Calculated properties

C (Fd-3m), Co on C's site, charge +1, no free-carrier scattering, 1e20 defects/cm³
functional: r²SCAN + T-matrix and Boltzmann transport
remark: this method missed its lab check on dopants that give free carriers
⟨τ$_{ph}$-def⁻¹⟩ at 4 THz (mass difference only): 0.83 ns⁻¹
⟨τ$_{ph}$-def⁻¹⟩ at 6 THz (mass difference only): 6.3 ns⁻¹
⟨τ$_{ph}$-def⁻¹⟩ at 8 THz (mass difference only): 42 ns⁻¹
⟨τ$_{ph}$-def⁻¹⟩ at 12 THz (mass difference only): 350 ns⁻¹
⟨τ$_{ph}$-def⁻¹⟩ at 16 THz (mass difference only): 86 ns⁻¹
⟨τ$_{ph}$-def⁻¹⟩ at 24 THz (mass difference only): 74 ns⁻¹

diamond cubic silicon, Ir$_\text{Si}$, charge-neutral paramagnetic centers with 1 unpaired electron, N$_{def}$ = 1×10^20 cm^-3
functional: r²SCAN + T-matrix and Boltzmann transport
remark: this method missed its lab check; leaves out scattering by the defect's spin or reorientation; rough, as its electronic state depends on the k-points
⟨τ$_{ph}$-def⁻¹⟩ at 1 THz (mass difference only): 1.2 ns⁻¹
⟨τ$_{ph}$-def⁻¹⟩ at 1.5 THz (mass difference only): 11 ns⁻¹
⟨τ$_{ph}$-def⁻¹⟩ at 2 THz (mass difference only): 120 ns⁻¹
⟨τ$_{ph}$-def⁻¹⟩ at 3 THz (mass difference only): 160 ns⁻¹
⟨τ$_{ph}$-def⁻¹⟩ at 4 THz (mass difference only): 77 ns⁻¹
⟨τ$_{ph}$-def⁻¹⟩ at 6 THz (mass difference only): 74 ns⁻¹

α-alumina, P$_\text{Al}$, q = +2, n$_{def}$ = 1 × 10²⁰ cm⁻³, no scattering by free carriers
functional: PBEsol (partly with r²SCAN force constants) + T-matrix and Boltzmann transport
remark: the same calculation in r2SCAN missed its lab check on dopants that give free carriers
⟨τ$_{ph}$-def⁻¹⟩ at 2 THz (mass difference only): 0.0018 ns⁻¹
⟨τ$_{ph}$-def⁻¹⟩ at 3 THz (mass difference only): 0.010 ns⁻¹
⟨τ$_{ph}$-def⁻¹⟩ at 4 THz (mass difference only): 0.037 ns⁻¹
⟨τ$_{ph}$-def⁻¹⟩ at 6 THz (mass difference only): 0.35 ns⁻¹
⟨τ$_{ph}$-def⁻¹⟩ at 8 THz (mass difference only): 2.0 ns⁻¹
⟨τ$_{ph}$-def⁻¹⟩ at 12 THz (mass difference only): 2.6 ns⁻¹

zinc-blende GaP (F-43m), La on Ga's site, neutral, 1e20 defects/cm³
functional: r²SCAN + T-matrix and Boltzmann transport
remark: this method missed its lab check; rough, as an atom is too loosely held to be harmonic
⟨τ$_{ph}$-def⁻¹⟩ at 0.5 THz (mass difference only): 0.0094 ns⁻¹
⟨τ$_{ph}$-def⁻¹⟩ at 1 THz (mass difference only): 0.19 ns⁻¹
⟨τ$_{ph}$-def⁻¹⟩ at 1.5 THz (mass difference only): 1.7 ns⁻¹
⟨τ$_{ph}$-def⁻¹⟩ at 2 THz (mass difference only): 15 ns⁻¹
⟨τ$_{ph}$-def⁻¹⟩ at 3 THz (mass difference only): 39 ns⁻¹